Computed values

Formula, Case, Functional, Remark, Result
clean Ge(111)-2×2 with adatoms, "reaction InCl3(g) → InCl2* + Cl* (dissociative adsorption; InCl2 goes to the Ge rest atom and Cl to the Ge adatom) at an adatom and the nearest rest atom (bare Ge and bare Ge), 1.66 nm² cell", HSE06-D3(BJ)//r2SCAN+rVV10, r2SCAN+rVV10 missed its lab check on barriers; the saddle may be that of another motion, activation barrier (from the adsorbed state) 0.28 eV; transition-state energy (relative to the separated reactants) -2.01 eV; reverse barrier 0.01 eV
"alpha-cristobalite SiO₂ (101) surface, single silanol coverage 4.9 /nm²", "reaction CoCp(CO)2 → Co(C5H5)(CO)* + CO (neutral ligand's displacement), 1.63 nm² slab cell", RPBE//r2SCAN+rVV10, not checked against measurements, "activation barrier (from the adsorbed state) 2.12 eV; transition-state energy (relative to the separated reactants) 2.16 eV; reverse barrier (from the adsorbed products) -0.01 eV; overall barrier (largest rise from any state to a later one, desorption included) 2.21 eV"